DFT results

formula, space group, system, theory, remark, result
ordered SrZn2In0.5Al1.5, C222, "Ga at the Zn position (site 2 of 3), on 1 of 12 sublattice sites", vdW-DF-cx, -, D(E) averaged from about 0.4 eV below to about 0.4 eV above E_F 0.353 states/eV per atom
Mg9CdAu6, P-6, close pair, r2SCAN, -, d_min(Cd–Cd) 2.818 Å
IrRh, Pmmn, "(010) surface, 11.4 Å film", LDA, -, electron work function 5.49 eV
Cd4ZnO5, R3m, -, PBEsol, -, ΔH_f -1.06 eV/atom
Ba3Bi4O12, Im-3, "neutral native O interstitial, 38 atoms/cell", HSE06, -, D(E) averaged from about 0.4 eV below to about 0.4 eV above E_F 0.057 states/eV per atom
ordered MnAs0.5Sb0.5, P-6m2, -, LDA, -, D(E) averaged from about 0.4 eV below to about 0.4 eV above E_F 0.897 states/eV per atom; spin polarization near E_F -35.68 %; highest spin magnetic moment among all atomic sites 2.486 Bohr magnetons
Au5Ga2PbSn, Cm, -, PET-MAD-S 1.6 (machine-learned potential), -, ΔH_f -0.12 eV/atom
strontium peroxide, Cmcm, "K at the Sr position, on 1 of 12 sublattice sites", r2SCAN, -, calculated largest energy gap near the Fermi level 2.896 eV; calculated HOMO-LUMO energy gap ΔE_HL 0.000 eV
Nb3W3Mo2, Immm, "neutral N interstitial, 32-atom cell", PBEsol, -, D(E) averaged from about 0.4 eV below to about 0.4 eV above E_F 0.490 states/eV per atom
ordered GeS0.25Se0.25Te0.5, R3m, "neutral Te vacancy (site 1 of 2), relative to the pure elements, supercell of 32 atoms", rev-vdW-DF2, doubtful: it includes the strain energy of another functional's geometry, formation enthalpy 2.71 eV
HfPt4S2Se8, Cm, -, r2SCAN+D3(BJ), -, average spacing between neighboring layers 5.812 Å
Hf2S5SeTi, Cm, -, PET-OMat-S+D3(BJ) (machine-learned potential), without LO-TO splitting, maximum zone-center phonon frequency (no LO-TO splitting) 340 cm-1
MgSr5, P-62m, "(10-10) face, 6.1 Å thick layer", PET-OMat-S (machine-learned potential), -, E_surf 0.33 J m⁻²
BaCuGeSr, R3m, "(11-20) face, 10.8 Å thick layer", PET-OMAD-S (machine-learned potential), -, E_surf 0.56 J m⁻²
ordered Hf0.5Zr0.5SnS4, P2/m, "neutral Sn vacancy (site 2 of 2), 24 atoms/cell", r2SCAN0, -, calculated largest energy gap near the Fermi level 1.631 eV; calculated HOMO-LUMO energy gap ΔE_HL 1.631 eV; net magnetic moment of the simulation cell (spin only) 0.000 Bohr magnetons; highest spin magnetic moment among all atomic sites 0.000 Bohr magnetons
Ba3NbO9Sn2, P-3m1, -, SevenNet-0 (machine-learned potential), -, bulk modulus K 105 GPa
lithium superoxide, Pbca, -, LDA, -, calculated VBM–CBM gap 0.28 eV
BaCuSi, P2_13, "(001) face, 13.1 Å thick layer", HISS, -, D(E) averaged from about 0.2 eV below to about 0.2 eV above E_F 0.457 states/eV per atom
Co4PtNi4, I4/mmm, -, PET-OMat-S (machine-learned potential), -, bulk modulus K 192 GPa
Sc5Si3, P63/mcm, "Lu substituting for Sc (15-fold site), 1 in 30", HSE06, -, D(E) averaged from about 0.4 eV below to about 0.4 eV above E_F 0.429 states/eV per atom
AuGa2Sc4Zn, R-3m, -, r2SCAN, -, D(E) averaged from about 0.4 eV below to about 0.4 eV above E_F 0.622 states/eV per atom
ordered InP0.125As0.875, R3m, -, PBEsol, -, elastic stiffness constant C33 104.7 GPa; elastic stiffness constant C44 23.20 GPa; Poisson's ratio ν_H in the Hill approximation 0.298; H_V (empirical estimate) 4.002 GPa
AsP5, Cm, "sheet, layer count 1", rev-vdW-DF2, -, cleavage energy E_cl 0.47 J m⁻²
B2CoMn, Pmc2_1, "(010) face, 4.0 Å thick layer", r2SCAN, -, total magnetic moment per atom 1.02 μ_B/atom
HfV2WO10, P4, "neutral V vacancy, 28-atom cell", r2SCAN, -, average outward displacement of the defect's nearest neighbors -0.023 Å; maximum atomic displacement in the host lattice 2.218 Å
Pb2HfZrO6, R-3, -, r2SCAN, -, calculated VBM–CBM gap 3.21 eV
Co5Cr, Cm, "(010) face, 7.4 Å thick layer", r2SCAN, "doubtful: the cells may be in different spin or electronic states, so their differences needn't come from the stated change", spin polarization near E_F -50.88 %; highest spin magnetic moment among all atomic sites 3.642 Bohr magnetons
Ca2SrZn2, I4/mmm, "(100) face, 4.9 Å thick layer", r2SCAN+SOC, -, D(E) averaged from about 0.2 eV below to about 0.2 eV above E_F 0.689 states/eV per atom
Ti3W4, R-3m, "(0001) face, 12.7 Å thick layer", HSE06, -, D(E) averaged from about 0.2 eV below to about 0.2 eV above E_F 0.457 states/eV per atom
Co3Si, P6_3/mmc, "In at the Co position, on 1 of 18 sublattice sites", r2SCAN+rVV10, -, substitutional energy 2.04 eV
CoPdZr4, P4/mcc, -, optPBE-vdW, doubtful: it includes the strain energy of another functional's geometry, ΔH_f -0.39 eV/atom
Ba3Ga4Si2, C2/m, "Cu at the Si position, on 1 of 6 sublattice sites", SOGGA, -, D(E) averaged from about 0.4 eV below to about 0.4 eV above E_F 0.569 states/eV per atom